DFT results

## spherocobaltite (CoCO$_3$), 600 K
r²SCAN+U results
phonon frequency below which 50% of the heat is carried: 109 cm^-1
phonon frequency below which 90% of the heat is carried: 252 cm^-1

## Ge2 K2 O6 Zn1 [C222$_1$]
r²SCAN results
ν of the strongest IR band: 698 cm^-1
intensity of the strongest IR band: 804 km/mol
combined IR intensity of all vibrational modes: 4921 km/mol
frequency of the highest polar LO mode: 870 cm^-1

## N1 Na1 Sn1 [P6$_3$mc]
r²SCAN and r²SCAN+rVV10 results
frequency of the highest polar LO mode: 540 cm^-1

## B14 Cl2 Li10 O25 [F23]
r²SCAN results
high-frequency dielectric constant: 2.69
ionic dielectric constant: 5.36
optical index n: 1.64
birefringence: 0.000
normal-incidence reflectivity from ε$_∞$: 0.059
electronic polarizability α$_e$: 38.1 Å³ per formula unit

## Bi1 S6 Sc3 [P2$_1$/m], 600 K
r²SCAN results
phonon frequency at 50% of cumulative κ$_{lat}$ (grain size 100 nm): 91 cm^-1
phonon frequency at 90% of cumulative κ$_{lat}$ (grain size 100 nm): 248 cm^-1

## Ba2 Ca1 O1 Sb2 Sr1 [Immm], electron transport
r²SCAN+SOC results
remark: The undoped crystal's own electrons and holes change the coefficient by 10 μV/K or more up to 10¹⁸ per cm³ at 900 K, and the second set's often at heavier doping and lower temperature too. Those values hang on the gap, and on giving electrons and holes the same relaxation time. r2SCAN usually makes a gap too narrow. HSE06 gives these bands a gap of 0.76 eV
(PF/τ)_max (300 K): 2.6 ×10¹⁰ W/(m K² s)
(PF/τ)_max (600 K): 6.8 ×10¹⁰ W/(m K² s)
(PF/τ)_max (900 K): 12 ×10¹⁰ W/(m K² s)

## Mg1 Mn2 O4 [Imma], 600 K
r²SCAN+U results
phonon frequency below which 50% of the heat is carried: 91 cm^-1
phonon frequency below which 90% of the heat is carried: 269 cm^-1

## Bi2 Ga1 Ni1 O6 [R3], 600 K
r²SCAN+U results
a-axis lattice thermal conductivity of a single 100 nm grain: 2.0 W m⁻¹ K⁻¹
single-grain lattice thermal conductivity κ$_l$ (b axis, 100 nm grain): 2.0 W m⁻¹ K⁻¹
c-axis κ$_{ph}$ within one 100 nm crystallite: 1.8 W m⁻¹ K⁻¹

## In2CrVO6 [R3]
r²SCAN+U and HSE06 results
stiffness matrix element C$_{15}$: -13.0 GPa

## Al3 C3 Ho1 [P6$_3$/mmc]
r²SCAN results
remark: In frozen waves, with the same functional and other k-points, the mode nearest to the one at 13i cm⁻¹ lies at 5, so that frequency is doubtful
wavenumber shift per unit pressure of the highest-lying mode: 7.0 cm-1/GPa
mode Grüneisen parameter γ(ω$_{max}$): 1.39
min. Grüneisen γ (modes ≥ 50 cm-1): 0.86
elastic bulk modulus: 170 GPa

## Ca1 Ga1 Sn1 [P6$_3$/mmc]
HSE06+SOC results
S$_{undoped}$(300 K): -12 μV/K
S$_{undoped}$(600 K): -24 μV/K
S$_{undoped}$(900 K): -34 μV/K

## Sb1 Sr2 [I4/mmm]
HSE06+SOC results
intrinsic carrier concentration n$_i$ at T = 300 K: 1.3e+20 cm⁻³
intrinsic carrier concentration n$_i$ at T = 600 K: 2.3e+20 cm⁻³
intrinsic carrier concentration n$_i$ at T = 900 K: 3.2e+20 cm⁻³

## Er1 Na1 O2 [C2/c]
r²SCAN results
remark: without LO-TO splitting
highest phonon wavenumber at q = 0 (without LO–TO splitting): 567 cm^-1

## Al4 Co1 Ge2 Y2 [I4/mmm]
r²SCAN results
λ$_{ep}$: 0.16
percentage of the electron-phonon coupling constant λ from the three lowest branches: 19 %
T$_c$: 0.00 K
anisotropic superconducting transition temperature: 0.00 K
Sommerfeld constant γ including the electron-phonon factor (1 + λ): 4.8 mJ/(K² mol of formula units)
spin-summed density of states at the Fermi energy: 0.20 per eV per atom

## O10 Sr4 Zr3 [I4/mmm]
r²SCAN results
distance to the convex hull: 40 meV atom⁻¹
cohesive energy of the solid: 6.58 eV/atom
ρ: 5.19 g cm⁻³

## F6 In1 Ta1 [P1]
r²SCAN results
high-frequency dielectric constant: 2.69
optical index n: 1.64
birefringence: 0.030
normal-incidence reflectivity from ε$_∞$: 0.059
electronic polarizability α$_e$: 11.2 Å³ per formula unit
frequency of the highest polar LO mode: 681 cm^-1